formula; symmetry; system; functional; surface formation energy [J m-2]
TiTaZnC; R3m; (11-20) surface, 7.7 Å film; r²SCAN; 2.36
tetragonal Zr₄PtSi (101) surface; P4/mcc; 8.3 Å thin film; GGA-PBEsol; 1.99